Formula	Symmetry	System	Method	Theoretical direct band gap [eV]
monoclinic In3AsS3	Cm, no. 8	(010) surface plane, 8.1 Å thick	HSE03	2.179
monoclinic ZrSn4S10	C2/m, no. 12	-	r²SCAN+D3(BJ)-ATM	1.478